Calculated properties

BiInO2Y6 (Fm-3m, #225) | LDA (VWN) (remark: doubtful: it includes the strain energy of another functional's geometry) | mixing energy relative to Y3InO and Y3BiO in the Pm-3m structure 2.529 meV atom⁻¹